Simulation summary

| Crystal | Case | Theory | Remark | Result |
|---|---|---|---|---|
| amorphous Si3N4 with 4.3 NH2 and 4.3 NH per nm² | reaction N-H* + Ru(EtCp)(NC4H4) → N-Ru(NC4H4)* + EtCpH (Ru(EtCp)(NC4H4) = (ethylcyclopentadienyl)(pyrrolyl)ruthenium), 1.16 nm² cell | optB88-vdW//r²SCAN+rVV10 | r2SCAN+rVV10 missed its lab check on barriers; its edge-sharing tetrahedra may be unusually reactive; one patch of a glass that a learned potential made; the slab has a lower form | activation energy from the adsorbed state 1.87 eV; transition-state energy relative to the separated reactants 0.74 eV |
| monoanion [GaF₄(H₂O)₂]⁻ in water solution | six-coordinate octahedral, total spin 0 | B3LYP-D4/C-PCM with no outer waters | - | O-H bond distance (most positive H) 0.972 Å; ZPE 148.3 kJ/mol; coordination number of the Ga center 6 |